{"compound": "ScInN2", "space_group": "Cm, monoclinic", "system": "(010) face, film thickness 7.1 Å", "method": "PBEsol", "γ_surf [J/m^2]": 1.53}
{"compound": "NbTaCP", "space_group": "P-6m2, hexagonal", "system": "(11-20) face, film thickness 8.1 Å", "method": "LDA", "remark": "doubtful: it includes the strain energy of another functional's geometry", "γ_surf [J/m^2]": 0.48}
{"compound": "Ge2SiC", "space_group": "R3m", "system": "(11-20) surface, 7.1 Å film", "method": "PET-OMAD-S (machine-learned potential)", "γ_surf [J/m^2]": 0.90}
{"compound": "manganese disulfide (MnS2)", "space_group": "Pa-3, cubic", "system": "(001) face, film thickness 5.5 Å", "method": "PET-OMat-S (machine-learned potential)", "γ_surf [J/m^2]": 0.79}
{"compound": "B31 manganese phosphide", "system": "(100) face, film thickness 5.2 Å", "method": "PET-OMat-S (machine-learned potential)", "γ_surf [J/m^2]": 2.28}
{"compound": "Al2CoIr", "space_group": "P4/mmm, tetragonal", "system": "(110) face, film thickness 8.3 Å", "method": "PBEsol", "γ_surf [J/m^2]": 2.33}
{"compound": "nickeline (NiAs)", "space_group": "P63/mmc", "system": "(10-10) surface, 6.3 Å film", "method": "PBE", "γ_surf [J/m^2]": 0.83}
{"compound": "NiFe5", "space_group": "Cmmm, orthorhombic", "system": "(100) face, film thickness 8.1 Å", "method": "EAM (force field)", "γ_surf [J/m^2]": 1.50}
{"compound": "hcp Li", "space_group": "P63/mmc", "system": "(0001) surface, 20.0 Å film", "method": "r2SCAN", "γ_surf [J/m^2]": 0.50}
{"compound": "SnGeSeTe", "space_group": "R3m, rhombohedral", "system": "(11-20) face, film thickness 6.4 Å", "method": "PBE", "γ_surf [J/m^2]": 0.31}
{"compound": "GaIn2Sb3", "space_group": "P3m1, trigonal", "system": "(11-20) face, film thickness 9.0 Å", "method": "PBEsol", "γ_surf [J/m^2]": 0.44}
{"compound": "Ti4NbRu5", "space_group": "P4/m", "system": "(101) surface, 5.6 Å film", "method": "MACE-MPA-0 (machine-learned potential)", "γ_surf [J/m^2]": 2.57}
{"compound": "NiCoSi4", "space_group": "P4/mmm, tetragonal", "system": "(101) face, film thickness 6.2 Å", "method": "PBE", "γ_surf [J/m^2]": 1.25}
{"compound": "molybdenum (Mo)", "system": "(111) face, film thickness 7.2 Å", "observed": "Mo (Im-3m): mean surface energy 1.96 J/m² (solid-vapor, at the melting point)", "method": "PBEsol", "γ_surf [J/m^2]": 3.43}
{"compound": "WTaN2", "space_group": "Imm2, orthorhombic", "system": "(100) face, film thickness 7.3 Å", "method": "vdW-DF", "remark": "doubtful: it includes the strain energy of another functional's geometry", "γ_surf [J/m^2]": 2.32}
{"compound": "cadmium germanium nitride (CdGeN2)", "space_group": "P3m1, trigonal", "system": "(11-20) face, film thickness 9.8 Å", "method": "PW91", "remark": "doubtful: it includes the strain energy of another functional's geometry", "γ_surf [J/m^2]": 0.51}